{"compound": "4H-SiC", "system": "Br atom occupying a C lattice site (Br_C), on the 2b site with 4 Si neighbours at a mean 1.88 Å", "method": "DD-RSH-CAM", "remark": "this charge state isn't settled", "nearest-neighbour Br–Si distance, charge state -1 [Å]": 2.29, "bromine displacement from the lattice site in the -1 charge state [Å]": 0.06}